Calculated properties

Calculations on the first transition state in the aqueous oxidation of the Si-Sb bond of Si(OH)3-SbH2 (a cluster model of antimony-doped silicon) by H2O2 (3 further explicit waters, etchant at 1 mol/L, multistep oxidation; at this point: Si-O forms and H transfer) with ωB97M-V/SMD//B3LYP-D4 yield a Si–Sb(leaving group) Wiberg bond index of 0.85, a central Si atomic charge (IAO) of 1.52 e, a q_IAO(leaving Sb) of 0.07 e and a WBI of the forming Si–O bond of 0.37.

With ωB97M-V/SMD//B3LYP-D4, we obtain for the second transition state in the aqueous cleavage of the Si-Sb bond of Si(OH)3-SbH2 (a cluster model of antimony-doped silicon) by OH⁻ (3 further explicit waters, etchant at 1 mol/L, associative path; at this point: Si-Sb breaks) a Si–Sb(leaving group) Wiberg bond index of 0.38, a central Si atomic charge (IAO) of 1.79 e and a q_IAO(leaving Sb) of -0.40 e.